{"formula": "gas-phase negative ion formation via e⁻ + TiF2(NH3) → TiF(NH3)⁻ + F", "xc": "ωB97M-V//ωB97X-D3(BJ)", "remark": "not checked against measurements", "thermodynamic threshold (T = 0 K) [eV]": 6.18}
{"formula": "the gas-phase ion-pair formation e⁻ + GaH3(py) → GaH2(py)⁺ + H⁻ + e⁻", "case": "py: pyridine", "xc": "B2GP-PLYP-D3(BJ)//ωB97X-D3(BJ)", "remark": "not checked against measurements", "thermodynamic threshold (T = 0 K) [eV]": 7.93}
{"formula": "gas-phase ion-pair formation e⁻ + SiF3(OPh) → SiF2(OPh)⁺ + F⁻ + e⁻", "xc": "ωB97M-V//ωB97X-D3(BJ)", "remark": "not checked against measurements", "thermodynamic threshold (T = 0 K) [eV]": 11.45}
{"formula": "the gas-phase dissociative ionization e⁻ + P2 → P⁺ + P + 2 e⁻", "case": "parent molecule: diphosphorus", "xc": "r2SCAN-D4//ωB97X-D3(BJ)", "remark": "not checked against measurements", "thermodynamic threshold (T = 0 K) [eV]": 15.44}
{"formula": "the gas-phase ion-pair formation e⁻ + W(CO)2(PH3) → W(CO)2⁻ + PH3⁺ + e⁻", "xc": "CCSD(T)//ωB97X-D3(BJ)", "remark": "not checked against measurements; some of this molecule's thresholds have a large triples correction", "thermodynamic threshold (T = 0 K) [eV]": 10.10}
{"formula": "gas-phase dissociative electron attachment e⁻ + SiCl3(NMe2) → SiCl2(NMe2)⁻ + Cl", "xc": "r2SCAN-D4//ωB97X-D3(BJ)", "remark": "not checked against measurements", "thermodynamic threshold (T = 0 K) [eV]": 2.53}
{"formula": "gas-phase dissociative electron attachment e⁻ + AlMe3(OH2) → AlMe2(OH2)⁻ (as loosely held pieces) + CH3", "xc": "ωB97M-V//ωB97X-D3(BJ)", "remark": "not checked against measurements", "thermodynamic threshold (T = 0 K) [eV]": 2.92}
{"formula": "the gas-phase dissociative ionization e⁻ + ZrH3 → ZrH2⁺ + H + 2 e⁻", "xc": "ωB97M-V//ωB97X-D3(BJ)", "remark": "not checked against measurements", "thermodynamic threshold (T = 0 K) [eV]": 9.99}
{"formula": "dissociative attachment of a free electron to an isolated ClF molecule producing Cl and F⁻", "xc": "PBE0-D3(BJ)//ωB97X-D3(BJ)", "remark": "not checked against measurements", "thermodynamic threshold (T = 0 K) [eV]": -0.68}
{"formula": "gas-phase dissociative ionization e⁻ + GaCl3(NCMe) → GaCl3 + MeCN⁺ + 2 e⁻", "case": "NCMe: acetonitrile", "xc": "PBE0-D3(BJ)//ωB97X-D3(BJ)", "remark": "not checked against measurements", "thermodynamic threshold (T = 0 K) [eV]": 12.69}
{"formula": "gas-phase dissociative ionization e⁻ + AuCl(CNMe) → Au(CNMe) + Cl⁺ + 2 e⁻", "case": "CNMe: methyl isocyanide", "xc": "B2GP-PLYP-D3(BJ)//ωB97X-D3(BJ)", "remark": "not checked against measurements", "thermodynamic threshold (T = 0 K) [eV]": 17.67}
{"formula": "gas-phase ion-pair formation e⁻ + InMe2(StBu) → InMe(StBu)⁺ + CH3⁻ + e⁻", "xc": "B2GP-PLYP-D3(BJ)//ωB97X-D3(BJ)", "remark": "not checked against measurements", "thermodynamic threshold (T = 0 K) [eV]": 8.66}
{"formula": "reaction NbO(NH2)3(g) + e⁻ → Nb(NH2)3⁺(g) + O⁻(g) + e⁻", "xc": "r2SCAN-D4//ωB97X-D3(BJ)", "remark": "not checked against measurements; a structure keeps a stray imaginary mode", "thermodynamic threshold (T = 0 K) [eV]": 12.18}
{"formula": "the gas-phase dissociative ionization e⁻ + GeCl3(OtBu) → GeCl2(OtBu) + Cl⁺ + 2 e⁻", "xc": "PBE0-D3(BJ)//ωB97X-D3(BJ)", "remark": "not checked against measurements", "thermodynamic threshold (T = 0 K) [eV]": 16.76}
{"formula": "gas-phase ion-pair formation e⁻ + SnF4(PMe3) → SnF4⁻ + PMe3⁺ + e⁻", "xc": "ωB97M-V//ωB97X-D3(BJ)", "remark": "not checked against measurements", "thermodynamic threshold (T = 0 K) [eV]": 6.70}
{"formula": "the gas-phase dissociative ionization e⁻ + Sb(vinyl)2 → Sb(vinyl) + C2H3⁺ + 2 e⁻", "xc": "PBE0-D3(BJ)//ωB97X-D3(BJ)", "remark": "not checked against measurements", "thermodynamic threshold (T = 0 K) [eV]": 11.40}